Simulation summary

thallium manganese oxide (TlMnO3) (space group C2/m); r2SCAN+U; crystal density 6.43 g cm⁻³